First-principles data

formula  symmetry  functional  density of states within about 0.4 eV of the Fermi level [states/eV per atom]  spin polarisation near the Fermi level [%]  largest spin moment on one atom [μB]
Co3Al3Si  R-3m  r2SCAN  0.377  19.44  0.494